First-principles data

SevenNet-l3i5 (machine-learned potential) run on Sr2Rh4CuSb3 [P-4m2] finished: formation energy = -0.59 eV/atom
HSE06 hybrid DFT run on CdInPS [R3m] finished: lattice parameter a = 4.164 Å, unit-cell parameter c = 20.47 Å, crystal density = 4.703 g/cm³, average distance from each atom to its closest neighbor = 2.537 Å
r2SCAN meta-GGA run on Mg4ZnCdO6 [C2] finished: formation energy = -2.44 eV/atom
rVV10 run on triclinic C2 Cl16 Si6 [P-1], pressurized to 1.5 GPa finished: calculated minimum direct energy gap = 4.220 eV